[r2SCAN+rVV10] C15H15O2RuS [P-1]: valence-band separation E_v1 − E_v2 = 0.75 eV
[r2SCAN+rVV10] C17H15N5O2 [P1]: d_NN(H–N) = 1.01 Å, d_NN(C–H) = 1.08 Å, d_NN(O–N) = 1.26 Å, d_NN(C–N) = 1.30 Å, d_NN(C–O) = 1.34 Å, C–C nearest-neighbor distance = 1.38 Å
[DFT-r2SCAN] NiPt3 [C2/m]: d_NN(Ni–Pt) = 2.65 Å, Pt–Pt nearest-neighbor distance = 2.70 Å
[r2SCAN+rVV10] Br4CdIIn [C2/m]: centre of gravity of the occupied I 5p states with respect to the top of the valence band = -1.25 eV, n(Br 4p) per atom summed over filled states = 5.4, centre of gravity of the occupied Br 4p states with respect to the top of the valence band = -1.70 eV
[DFT-r2SCAN] AlPtY2 [P21/m]: mean atomic volume = 23.4 Å3/atom
[DFT-r2SCAN] LaRu2Al2B [P4/mmm]: density of states at the Fermi level = 0.32 per eV per atom
[DFT-r2SCAN] Ga2S3SeZn [P1]: bulk modulus B_0 = 50 GPa
[DFT-HSE06] BaIrNiO6 [P312]: maximum absolute site-projected moment within Ir spheres = 1.16 μ_B, maximum absolute site-projected moment within O spheres = 0.22 μ_B
[r2SCAN+U] Ni2V3W(PO4)6 [P1]: n(P 3p) per atom summed over filled states = 1.0, centre of gravity of the occupied P 3p states with respect to the top of the valence band = -7.05 eV, n(O 2p) per atom summed over filled states = 5.0, centre of gravity of the occupied O 2p states with respect to the top of the valence band = -4.90 eV
[DFT-r2SCAN] K8O8Rh3 [C2/m]: n(K 3p) per atom summed over filled states = 6.0, DOS-weighted average of E − E_F over occupied K 3p states = -13.81 eV, n(Rh 4d) per atom summed over filled states = 7.4, DOS-weighted average of E − E_F over occupied Rh 4d states = -2.81 eV, n(O 2p) per atom summed over filled states = 5.0, DOS-weighted average of E − E_F over occupied O 2p states = -3.59 eV
[DFT-r2SCAN] AuPSn2 [R-3m]: shear elastic modulus = 37.9 GPa, modulus of elasticity = 97.9 GPa, transverse contraction ratio = 0.29, calculated density = 8.72 g/cm^3, bulk modulus of elasticity = 76.6 GPa, A_U = 0.99
[DFT-r2SCAN] CrFO4Y [C2/m]: elastic stiffness constant C11 = 124 GPa, elastic stiffness constant C12 = 34.2 GPa, elastic stiffness constant C13 = 58.7 GPa, elastic stiffness constant C22 = 183 GPa, elastic stiffness constant C23 = 34.5 GPa, elastic stiffness constant C33 = 138 GPa